{"formula": "Ca4GaSb", "sg": "Pnma", "xc": "r2SCAN", "mh* (∥ b) [mₑ]": 0.18, "hole effective mass along a [mₑ]": 22}